First-principles data

isolated As⁰–Ag⁰ atom pair, pair potential normalized to the Coulomb repulsion of the bare nuclei, lowest electronic state obtained by scalar-relativistic r²SCAN (remark: not checked against measurements) → interatomic screening function at 1.4 Å separation 0.00162, interatomic screening function at 1.5 Å separation 0.00106, interatomic screening function at 1.6 Å separation 0.000662, interatomic screening function at 1.8 Å separation 0.000188, interatomic screening function at 2 Å separation -4.51e-05, interatomic screening function at 2.2 Å separation -0.000152